At the r²SCAN level, Pb2GeSSe2 in Imm2 shows a density of 7.018 g/cm³, a mean distance to the nearest neighbour of 2.798 Å, a lattice constant a of 4.149 Å, a lattice constant b of 5.930 Å, a lattice constant c of 13.02 Å and a mean distance from the Ge site to its 6 nearest neighbours of 2.901 Å.

At the GFN1-xTB (tight binding) level, 3R-niobium(IV) sulfide (remark: doubtful: it relaxed to a cell whose proportions differ from the given one's by over 8%) shows a volume of 15.9 Å³/atom.